Formula & Symmetry & Case & Method & Result & measured \\
\hline
cubic Pt16NiTi16Ge16 & I-43m & - & DFT (r2SCAN) & magnetic moment per atom 0.00 Bohr magnetons per atom & - \\
cubic AlPrO3 & - & - & DFT (r2SCAN) & ρ 6.72 g/cm^3; energy relative to the most stable decomposition products 11 meV per atom & - \\
orthorhombic FeB & Pccn & - & DFT (r2SCAN) & theoretical energy band gap 0.00 eV & FeB (Pnma): band gap 0 eV (a metal, no gap) \\
orthorhombic BeY2Te4 & Pnma & neutral Y monovacancy (VY) & r2SCAN+rVV10 & net magnetic moment of the vacancy supercell relative to the pristine supercell 1.52 μB & - \\
trigonal Zr2Sc2Mg2NaN3 & P-3m1 & - & DFT (r2SCAN) & shear elastic modulus 37 GPa; Young's modulus 97 GPa & - \\
(031) orthorhombic Ga9Pt2Tm3 surface & Immm & - & DFT (r2SCAN) & surface energy γ 1.22 J/m^2 & - \\
Zn9In(CN2)10 & P1 & - & G0W0 with spin-orbit coupling & theoretical energy band gap 3.77 eV & - \\
(01-15) rhombohedral Sn3Mg3O6N2 surface & R-3m & - & DFT (r2SCAN) & surface energy γ 1.58 J/m^2 & - \\
Ce7Y2Pt2Pa2O24 & Cm & - & hybrid DFT (HSE06) & theoretical energy band gap 2.24 eV & - \\
monoclinic AgRa6S5 & P21/m & - & r2SCAN+rVV10 & shear elastic modulus 16 GPa; Young's modulus 42 GPa & - \\
(11-20) hexagonal BN surface & P63mc & - & r2SCAN+rVV10 & surface energy γ 3.01 J/m^2 & - \\
tetragonal InLiS2 & I41/amd & - & DFT (r2SCAN) & hydrogenic donor ionization energy E_D 8.13 meV; a_B* of a hydrogen-like donor 26.1 angstrom; static dielectric constant for point-charge screening 33.7 & - \\
V3S4 & P63/m & - & DFT (r2SCAN) & bulk elastic modulus 58 GPa & - \\
(001) stannite SnHgCu2Se4 surface & I-42m & - & DFT (r2SCAN) & VBM depth below vacuum 5.02 eV & - \\
monoclinic Sn3Be2Se3S3Cl4 & P2/m & - & hybrid DFT (HSE06) & theoretical energy band gap 1.40 eV & - \\
SrCd3B8O16 & P63 & - & DFT (r2SCAN) & theoretical energy band gap 4.33 eV & - \\
tetragonal HfIn2LaBa4O10 & P4/mmm & - & DFT (r2SCAN) & cell volume per atom 16.8 Å³ per atom & - \\
(111) L12 InZr3 surface & - & - & the study of adsorption in HSE06 (starting from r2SCAN's structures) & E_ad of H using HSE06 -1.36 eV & - \\
Ti3Ga2B4 & P-6m2 & - & DFT (r2SCAN) & magnetic moment per atom 0.00 Bohr magnetons per atom & - \\
cubic ZnFe2V & Fm-3m & - & DFT (r2SCAN) & cell volume per atom 12.7 Å³ per atom & - \\
tetragonal Ta2Se & P4/nmm & - & r2SCAN+rVV10 & magnetic moment per atom 0.00 Bohr magnetons per atom & - \\
tetragonal ZnEu2Ca & P4/mmm & - & DFT (r2SCAN) & cell volume per atom 34.5 Å³ per atom & - \\
LaPtGa & Pnma & - & r2SCAN+rVV10 & bulk elastic modulus 105 GPa & - \\
monoclinic MoWHg2O8 & Pc & - & DFT (r2SCAN) & theoretical minimum direct band gap 2.54 eV & - \\
LaAlS3 & C2/c & - & r2SCAN+rVV10 & cell volume per atom 24.6 Å³ per atom & - \\
cotunnite-type EuF2 & - & - & r2SCAN, from the elastic constants & polycrystalline longitudinal sound velocity 3.98 km s⁻¹; polycrystalline transverse sound velocity 1.95 km s⁻¹; Debye temperature θ_D calculated from elastic constants 265 K & EuF2 (CaF2 type, Fm-3m): Debye temperature 243 K (298 K, diffraction, X-ray Debye-Waller factors); EuF2 (fluorite, Fm-3m): longitudinal speed of sound 4.085 km/s (300 K, Hill average, ultrasonic pulse), transverse speed of sound 2.208 km/s (300 K, Hill average, ultrasonic pulse) \\
monoclinic Sn2InTe2Br & P21/m & - & r2SCAN+rVV10 & shear elastic modulus 14 GPa; Young's modulus 35 GPa & - \\
rock-salt GeS & Fm-3m & - & r2SCAN+D4 & theoretical energy band gap 0.00 eV & GeS (phase not stated): band gap 1.65 eV (indirect, bulk) \\
orthorhombic Cu3Ce2Sr10O6N6 & Immm & - & DFT (r2SCAN) & surface energy of the most stable facet and termination 0.56 J/m^2 & - \\
orthorhombic Zr7NaSi7Te7 & Fmmm & - & DFT (r2SCAN) & cell volume per atom 25.1 Å³ per atom & - \\
Tb2Se3 & Fddd & - & r2SCAN+rVV10 & ρ 6.38 g/cm^3 & - \\
(001) triclinic AuPt15Ni16Ge7Si24B surface & P1 & nonmagnetic calculation & DFT (r2SCAN) & surface energy γ 0.95 J/m^2 & - \\